Simulation summary

low-density amorphous structure of InGaZnO₄ at 5.53 grams per cubic centimetre, O atom (neighbours Zn at 1.98 Å (which has 4 O), In at 2.11 Å (6 O), In at 2.13 Å (6 O), Zn at 2.19 Å (5 O)), defect-free, quenched sample 1, 1 eV broadening, energy scale calibrated to ZnO's measured peak by r²SCAN with half a core hole (remark: not checked against measurements; a learned potential made the glass) => maximum cross-section σ_max of the 1st of 3 O K-edge absorption peaks 0.77 Mb, O K-edge XAS peak cross-section (peak 2 of 3) 0.74 Mb, peak absorption cross section σ_peak at the oxygen K edge (3rd peak out of 3) 1.29 Mb